Calculated properties

crystal  theory  remark  result
cyclo[C(CH(CH3)2)CH(O)CHC(CH2)CHCH]_ad + O_ad → cyclo[C(C(CH3)2)CH(O)CHC(CH2)CHCH]_ad + OH_ad on the (0001) surface of Ru  harmonic transition-state theory on optB88-vdW//rev-vdW-DF2  the same calculation in rev-vdW-DF2 missed its lab check on barriers  log10 k_fwd (s⁻¹ per site, unit coverages) at 200 °C -3.2; log10 k_fwd (s⁻¹ per site, unit coverages) at 300 °C -0.3; log10 k_fwd (s⁻¹ per site, unit coverages) at 400 °C 1.7; log10 of the reverse rate constant in s⁻¹ at 300 °C, per site at unit coverages 6.0
decomposition of surface-bound CNH to surface-bound CN and hydrogen adatom on Mo(110)  harmonic transition-state theory on RPBE//rev-vdW-DF2  -  log10(k1/s⁻¹), forward step, T = 200 °C 5.6; log10(k1/s⁻¹), forward step, T = 300 °C 6.9; log10(k1/s⁻¹), forward step, T = 400 °C 7.9; log10 of the reverse rate constant in s⁻¹ at 300 °C, per site at unit coverages -0.3